compound	space group	system	functional	result
Ir	Fm-3m	cleavage through a sheet of interstitial H in the (111) plane, 15.63 H per nm² or 1 per primitive cell of the plane, neutral cell, cut between atomic planes 2.22 Å apart	r2SCAN	rigid decohesion energy at an opening of 2.2 Å 1.718 J m-2; rigid separation energy in the large-separation limit 1.862 J m-2
MoSi2	I4/mmm	cleavage through a sheet of Sc on Mo sites in the (001) plane, C11b structure, 2.44 Sc per nm² or 1 per 4 primitive cells of the plane, neutral cell, cut between atomic planes 1.33 Å apart, with Si outermost on both sides	r2SCAN	rigid decohesion energy at an opening of 2.2 Å 4.224 J m-2; rigid separation energy in the large-separation limit 4.584 J m-2
cubic silicon (Si)	Fd-3m, no. 227	cleavage fracture along a (111) sheet of Fe_i defects, Γ_Fe = 1.95 nm⁻² (1 per 4 primitive 2D cells), cell charge q = 0, cleaved between atomic planes spaced by 2.36 Å	r2SCAN	rigid decohesion energy at an opening of 0.25 Å 0.243 J m-2; rigid decohesion energy at an opening of 0.45 Å 0.607 J m-2; rigid decohesion energy at an opening of 0.53 Å 0.764 J m-2; rigid decohesion energy at an opening of 0.65 Å 0.998 J m-2; rigid decohesion energy at an opening of 0.9 Å 1.457 J m-2; rigid decohesion energy at an opening of 1.4 Å 2.180 J m-2
hexagonal carbon (C)	P63/mmc, no. 194	cleavage fracture on (11-20) planes, graphitic phase, cleaved between atomic planes spaced 1.23 Å apart	r2SCAN+rVV10	rigid decohesion energy at an opening of 0.15 Å 0.622 J m-2; rigid decohesion energy at an opening of 0.3 Å 2.016 J m-2; rigid decohesion energy at an opening of 0.45 Å 3.716 J m-2; rigid decohesion energy at an opening of 0.5 Å 4.303 J m-2; rigid decohesion energy at an opening of 0.6 Å 5.472 J m-2; rigid decohesion energy at an opening of 0.8 Å 7.680 J m-2